compound & system & theory & remark & result \\
\hline
SiO2(101) surface in the α-cristobalite phase with a silanol number of 4.9 OH/nm² (single silanols) & etch step (*O)2SiF2 + HBr(g) → (*O)SiBrF2 + *OH (HBr breaking the Si-O back bond; once the site has reacted with 1 HF), 1.63 nm² cell & HSE06-D3(BJ)//r2SCAN+rVV10 with a CCSD(T) cluster correction & r2SCAN+rVV10 missed its lab check on barriers & activation energy E_a with respect to the adsorbed reactant state 1.76 eV; transition-state energy minus the sum of the isolated reactant energies 1.33 eV; reverse activation barrier 0.96 eV \\
Cl-covered Si0.5Ge0.5(100)-(2×1) in which both atoms of every dimer carry one Cl each & reaction Cl* + Si2H6 → SiH3* + SiH3Cl, 1.22 nm² cell & r2SCAN+rVV10 & this method missed its lab check on barriers; a lower, reacted state exists; one random arrangement of the alloy & reaction barrier from the adsorbed state 1.76 eV \\
H-terminated Si(100)-(2×1), one H per dimer atom & etch step (*Si)2(*SiH)Si(OH) + H2O(g) + H2O(g) → (*Si)(*SiH)Si(OH)2 + *SiH + H2O(g) (H2O breaking the Si-Si back bond, with a second H2O as the proton's relay), 1.18 nm² cell & r2SCAN+rVV10 & this method missed its lab check on barriers & energy barrier from the adsorbed state 1.66 eV; relative energy of the transition state, with the separated reactants as zero 0.69 eV; reverse barrier from the adsorbed products 1.48 eV \\
β-Si3N4(0001) with surface group densities of 6.0 nm⁻² for NH2 and 6.0 nm⁻² for NH & etch step (*N)2(*NH)ZrF + H2O(g) → (*N)2ZrF(OH)···*NH2 (H2O adding across the Zr-N back bond (to *NH); Zr in place of the reacting Si atom; the site also has a dative bond to *NH), 1.50 nm² cell & RPBE//r2SCAN+rVV10 & r2SCAN+rVV10 missed its lab check on barriers & activation energy E_a with respect to the adsorbed reactant state 0.47 eV; transition-state energy minus the sum of the isolated reactant energies 0.46 eV; reverse activation barrier 0.81 eV \\
bare TiN(100) & reaction C6H6N* + H2 → aniline + H* at a full inhibitor layer of aniline (bound by aniline → C6H6N* + ½ H2; 4.5 per nm²), 1.78 nm² cell & RPBE//r2SCAN+rVV10 & r2SCAN+rVV10 missed its lab check on layers' densities and losses & reaction barrier from the adsorbed state 0.51 eV; transition-state level, with the zero of energy at the separated reactants 0.74 eV; ΔE_r for forming the adsorbed products from the non-interacting reactants 0.42 eV; energy of the separated products relative to the separated reactants 0.50 eV; desorption energy of the gaseous by-product 0.08 eV \\
HfF4(100) & ligand transfer F* + SiCl(CH3)3 → Cl* + SiF(CH3)3, which hands Cl to a top Hf atom (originally bonded to 6 F), 1.52 nm² cell & rev-vdW-DF2//r2SCAN+rVV10 & r2SCAN+rVV10 missed its lab check on barriers & energy barrier from the adsorbed state 0.95 eV; relative energy of the transition state, with the separated reactants as zero 0.05 eV; reverse barrier from the adsorbed products 0.90 eV; overall barrier height with desorption, max(E_j − E_i) for state j after state i 0.95 eV \\
clean (110) face of AlAs & reaction Sn (adatom) + Al (top layer) → Sn (top layer) + Al (adatom) (an adatom's exchange into the top layer), 1.36 nm² cell & rev-vdW-DF2//r2SCAN+rVV10 & not checked against measurements; a structure isn't fully relaxed & activation energy E_a 1.43 eV; barrier for the reverse reaction 0.88 eV \\
Ru (0001), bare & reaction aniline → C6H6N* + H* (by C-H scission), 1.01 nm² cell & rev-vdW-DF2//r2SCAN+rVV10 & r2SCAN+rVV10 missed its lab check on barriers & reaction barrier from the adsorbed state 0.90 eV; transition-state level, with the zero of energy at the separated reactants -2.13 eV \\